Simulation summary

formula  space group  case  functional  remark  result
wurtzite AlN  P63mc  Li on Al's site, net spin 3 μB at charge +1 and 2 μB at charge 0, in a metastable form at charge 0  DD-r2SCAN  the spin is unsure; such values missed their lab check  vertical transition energy for radiative electron capture, initial charge state +1 4.72 eV; vertical absorption energy for exciting an electron from the defect at charge 0 to the conduction band 6.41 eV; E_em^vert (h⁺ capture, initial q = 0) 0.24 eV; vertical hole photoionization energy of the defect in charge state +1 1.93 eV
Si vacancy near the Si4O5N2/Si(001) interface  -  4-fold Si-coordinated site in Si, 3.4 Å away from interface 1, E_F = E_V(Si), μ from elemental Si  r²SCAN  one site in one model; the defect moves or rebonds away from this site; not checked against measurements  E^f (q = -3) 6.62 eV
α-cristobalite SiO2(101) with 4.9 single silanols per nm²  -  band of the bend of OH bonded to Si (mixed with the Si-O stretch of OH bonded to Si; motion of the slab's own bonds; one mode per cell) at the reacting site after the step O-HfBr3* + H → O-HfBr2* + HBr (earlier: HfBr4 binds at O-H and loses Br as HBr), 1.6 nm² cell  rev-vdW-DF2  such values missed their lab check in r2SCAN+rVV10; the product may have lower forms  harm. freq. 903 cm-1
adsorbed Co(CO)4 on Si-terminated CoSi2(111) carrying 8.1 pre-adsorbed H per nm²  -  surface cell area 1.12 nm²  r2SCAN+rVV10//rev-vdW-DF2  the same calculation in rev-vdW-DF2 missed its lab check on clean surfaces; the layer has a lower arrangement that the search missed  ΔE_ads (negative for stable adsorption) -2.07 eV; change in adsorbate binding energy from the clean surface (positive = weakened, negative = strengthened) 0.01 eV
Al2O3 on GaN(0001)  -  Al atom (bonded to 5 O at 1.82 to 2.05 Å; 2.2 Å from the defect's centre; 2.1 Å into the amorphous Al2O3 from the interface at the Ga face (0001) of GaN) at an O vacancy (charge 0; 1.1 Å into the amorphous Al2O3 from the interface at the Ga face (0001) of GaN) in a stack  r2SCAN ΔSCF on HSE06 geometries  atoms' shifts narrowly missed their lab check; one small model of the interface; the glass has partly ordered; the frozen core made Al's shifts 12% off in test molecules  Al 2p XPS peak shift toward higher binding energy from the average position inside the amorphous Al2O3 before the defect is introduced 0.07 eV
diamond cubic silicon  Fd-3m  substitutional sulfur impurity complexed with a nitrogen interstitial defect, charge 0, spin 1/2, about Cs symmetry, nucleus: S with 3 Si at 2.30 to 2.34 Å, part of the defect, 2.34 Å from the atom with the most spin  DD-PBE0 on HSE06 geometries  the cell is far too small for this state  ³³S quadrupolar coupling constant C_Q 25.3 MHz; Voronoi spin population of the atom 0.041 electrons
amorphous In-Ga-O with In:Ga = 1:1  -  O atom (bonded to 2 In and 1 Ga; 2.63 Å from the defect) at interstitial H (charge -1; as a hydroxyl; nearest metals Ga at 2.4 Å, In at 2.5 Å, In at 2.6 Å, Ga at 2.6 Å and Ga at 2.8 Å)  r²SCAN  such values missed their lab check; a learned potential made the glass; it may ionize in a larger cell; metals trap two of the electrons, and in HSE06 such forms are almost never as stable as charge +1; includes a lasting rearrangement of the glass  ¹⁷O quadrupole coupling C_Q (eQV_zz/h) 3.03 MHz; EFG asymmetry parameter η 0.63
a-Ga2O3  -  Ga atom (bonded to 4 O at 1.80 to 1.95 Å), quenched structure 8, no defects  LAK on r2SCAN geometries  such values missed their lab check; a learned potential made the glass  gallium-71 quadrupolar coupling C_Q 24.6 MHz
substitutional Al on an Mo site at the coincidence interface between tetragonal MoSi2(110) and Ru(0001)  -  areal solute density 1/1.24 nm⁻², commensurate 7:19 surface cells, θ = 4.2°, ε(Ru) = 1.6%, 1.3%  r²SCAN  this method missed its lab check; an idealized interface, with no sites tried inside the Ru; a lower structure may exist; a lower, rearranged form isn't counted; the conductor would break within itself first  Rice-Wang change in work of separation per solute atom, solute on the Ru fracture surface (negative if embrittling) -0.54 eV; ΔW_sep per unit area, solute staying with the Ru slab on separation -0.07 J/m^2
6-layer stack of BN in Ab Ca Ab Bc Ca Ab stacking  -  stacking written from the bottom layer up, anion sites capitalized  rev-vdW-DF2 with spin-orbit coupling  not checked against measurements  difference in mean electrostatic potential at the atomic sites (layer 2 minus layer 1, counted from the bottom) -102.9 mV; difference in mean electrostatic potential at the atomic sites (layer 3 minus layer 2, counted from the bottom) 138.0 mV; difference in mean electrostatic potential at the atomic sites (layer 4 minus layer 3, counted from the bottom) 141.9 mV; difference in mean electrostatic potential at the atomic sites (layer 5 minus layer 4, counted from the bottom) 140.0 mV; difference in mean electrostatic potential at the atomic sites (layer 6 minus layer 5, counted from the bottom) 108.0 mV
zinc blende gallium arsenide  -  silicon atom occupying an arsenic lattice site complexed with a tin atom occupying a gallium lattice site, charge 0, C3v symmetry, local vibrational mode: the highest of 2, 2-fold degenerate  PBEsol at r2SCAN's lattice  -  harmonic frequency calculated in the 64-atom host supercell with one k-point 390 cm-1
a-Si:H supercell of composition H12Si108 (hydrogen atomic fraction 10%)  -  reaction Si-H + HCl → Si-Cl + H2 of one molecule with one Si-H bond, single Si–H bond (1.49 Å) chosen for a low TS energy, attacked Si with neighbours H at 1.49, Si at 2.40, Si at 2.44, Si at 2.47 Å, leaving H with 1 Si neighbours  r2SCAN on r2SCAN+rVV10 geometries  the same calculation in r2SCAN+rVV10 missed its lab check on reaction energies; a learned potential made the glass; some cells of the glass have a lower form  energy change on reaction (starting from the free gas and the empty glass, by-product lost to the gas phase, negative if energetically favoured) -0.45 eV
baddeleyite-type hafnia  -  lutetium atom occupying a hafnium lattice site complexed with a fluorine interstitial defect, charge -2, atom: O with 2 Hf at 2.00 to 2.08 Å, 1 Lu at 2.22 Å, 1 F at 2.31 Å and 1 O at 2.43 Å, 2.2 Å from the defect  r2SCAN ΔSCF  such values missed their lab check  O 1s core-level shift relative to the same site in the perfect crystal -1.09 eV; O 1s binding energy minus its site-averaged value in the defect-free lattice -1.33 eV; O 1s initial-state CLS vs. the equivalent site in defect-free bulk -1.08 eV; screening contribution to the O 1s binding-energy shift with respect to the corresponding site in the pristine crystal -0.01 eV
AbC BaC-stacked antiparallel heterobilayer of MgBr2 on ZrSe2  -  site letters run upward, cations lowercase and anions uppercase, layers constrained to equal in-plane lattice constants  r2SCAN+rVV10  not checked against measurements  stacking energy with respect to AbC AcB 7.79 meV per unit cell; interlayer spacing d (between the facing atomic planes) 3.291 Å; electrostatic potential difference (vacuum above minus vacuum below) 80.4 mV; rigid-layer shear mode frequency 12.7 cm-1; ω_LBM (rigid layers) 30.2 cm-1; interlayer charge transfer (electrons moved from the lower to the upper layer) -1.86 ×10¹² cm⁻²
structurally distorted (100)-oriented cubic TaN with a bare surface  -  Zn atom (bonded to 2 C, and to N and 2 Ta of the surface) of intact adsorbed ZnEt2, coverage = 0.65/nm2  r2SCAN ΔSCF on r2SCAN+rVV10 geometries  its lab check passed, but had no case like this; the thin slab distorts; the surface is metastable, as it has a lower form; the slab is probably too thin, so it may be 0.4 eV off; its calibration, in a metal, may not carry over  BE(Zn 2p3/2) relative to the Fermi edge with single-line experimental calibration 1022.45 eV
non-crystalline In–Ga–Zn oxide with [In]:[Ga]:[Zn] = 1:2:1  -  O atom (bonded to 1 In and 2 Ga; 3.81 Å from the defect) at an O vacancy (charge +2; the missing O was bonded to 2 Ga and 1 Zn; nearest metals Zn at 2.1 Å, Ga at 2.3 Å, Ga at 2.9 Å, Ga at 3.0 Å and Zn at 3.7 Å)  HSE06 on r2SCAN geometries  such values missed their lab check; a learned potential made the glass  ¹⁷O quadrupole coupling C_Q (eQV_zz/h) 6.08 MHz
BaTiO3 (perovskite, 8 f.u.) with 1 Bi-for-Ba and 1 Na-for-Ba substitutions  -  minimum-energy arrangement found, unstressed, SG P4mm, axes of the pseudocubic cell labeled a ≤ b ≤ c, single domain, T = 0 K, fixed strain  LDA  the same calculation in r2SCAN+rVV10 missed its lab check; a very soft mode makes the permittivity uncertain along one axis; functionals give different space groups; the cell is polar, so this may be a frozen ferroelectric's response  smallest principal component of the static permittivity tensor 26.2; second-largest eigenvalue of the total (electronic + ionic) dielectric tensor 469; highest principal value of the static permittivity tensor 469
hexagonal lanthana  -  nitrogen atom occupying an oxygen lattice site complexed with a silicon atom occupying a lanthanum lattice site, charge +1, spin 1/2, on the O site with 6 La at a mean 2.73 Å, about Cs symmetry, nucleus: O with 4 La at 2.33 to 2.41 Å, 3.0 Å from the atom with the most spin, mean of 2 alike  PBEsol on HSE06 geometries  this charge is never the stable one  isotropic ¹⁷O hyperfine constant A_iso 0.05 MHz; anisotropic ¹⁷O hyperfine coupling constant b (A∥ = a + 2b) -1.06 MHz; e²qQ/h for ¹⁷O 0.30 MHz; Voronoi spin population of the atom 0.006 electrons
gaseous Mo(CO)5(py)  -  name: pentacarbonyl(pyridine)molybdenum  ωB97M-V//ωB97X-D3(BJ)  not checked against measurements  EA_vert 0.39 eV; electron affinity (adiabatic) 0.68 eV; vertical photodetachment energy of the anion 0.80 eV
GaN  P63mc  Se on N's site at the threading mixed (a+c) dislocation, Burgers vector 1/3⟨11-23⟩, line along [0001], glide plane (1-100), lowest core structure found, one defect per 10.4 Å of line  r²SCAN  this method missed its lab check in Si; may not be converged with the cell's size  defect–dislocation interaction energy at defect charge q = +1, with attraction counted as positive 2.56 eV
C  Fd-3m  As on C's site next to N on C's site, charge +1, spin 1/2, about Cs symmetry, nucleus: N with 2 C at 1.44 Å and 1 As at 1.71 Å, part of the defect, 2.05 Å from the atom with the most spin  HSE06  -  ¹⁴N A-tensor eigenvalue of smallest magnitude 90.0 MHz; principal component of A(¹⁴N) with the second-largest magnitude 90.2 MHz; principal ¹⁴N hyperfine coupling constant of largest magnitude 118 MHz; core spin-polarisation contribution to the ¹⁴N Fermi contact term -7.63 MHz
ordered Hf0.5Zr0.5O2  Pc  aluminum atom occupying a zirconium lattice site complexed with a scandium atom occupying a hafnium lattice site, polar o-phase, (001) planes stacked Hf/Zr/Hf/Zr, q = -1, spin state S = 1/2, local symmetry ~C1  PBEsol on HSE06 geometries  this charge is never the stable one  total net spin on aluminum atoms -0.01 electrons; total net spin on hafnium atoms 0.00 electrons; total net spin on oxygen atoms 1.03 electrons; total net spin on scandium atoms -0.01 electrons; total net spin on zirconium atoms -0.01 electrons
gaseous Mo(CO)5(NMe3)  -  name: pentacarbonyl(trimethylamine)molybdenum  PBE0-D3(BJ)//ωB97X-D3(BJ)  not checked against measurements  vertical IE 7.67 eV; AIE 7.44 eV; EA_vert 0.39 eV; adiabatic electron affinity (anion is a weakly bound complex of fragments) 0.89 eV; vertical photodetachment energy of the anion (loosely associated fragments) 2.15 eV
amorphous Al2O3 with 7.2×10¹⁴ F atoms/cm²  -  ligand transfer F* + GeCl4 → Cl* + GeFCl3, which hands Cl to a top Al atom (originally bonded to 2 O and 2 F), 1.11 nm² surface cell  rev-vdW-DF2//r2SCAN+rVV10  r2SCAN+rVV10 missed its lab check on barriers; a lower path may exist; one patch of a glass that a learned potential made; the surface is metastable, as it has a lower form  energy barrier from the adsorbed state 0.83 eV; E_TS − E_separated reactants 0.34 eV; reverse activation energy from the adsorbed products 0.26 eV; E_a,overall (largest rise from any state to a later one, incl. desorption) 0.86 eV